Computed values

- α-cristobalite SiO2(101) with 4.9 single silanols per nm², O atom (in Cl3H2Hf2O3; bonded to H and 2 Hf) of the adsorbed product of the step Hf-O-H* + HfCl4 → Hf-O-HfCl3* + HCl (earlier: HfCl4 binds at O-H and loses Cl as HCl, then H2O replaces the grafted group's Cl with OH, releasing HCl (three times)), coverage 0.61 per nm²: r2SCAN on r2SCAN+rVV10 geometries (remark: the product may have lower forms) ground-state QTAIM charge of O -1.32 e, QTAIM charge of O in the presence of the core hole, including the hole's charge -0.82 e, adsorbate's uptake of Bader electrons in response to core ionisation (overstates the charge transfer) 0.14